Calculations on V₂MoSi (space group P4₂/mmc, No. 131) with HSE06 yield a mean density of states in a window of roughly ±0.2 eV centred on EF of 0.295 states/eV per atom.
With r2SCAN, we obtain for Rb₂MnSnS₄ (space group I-42m, No. 121) a highest Gamma-point phonon wavenumber of the calculated cell of 358.3 1/cm and a highest spin magnetic moment among all atomic sites of 4.419 μ_B.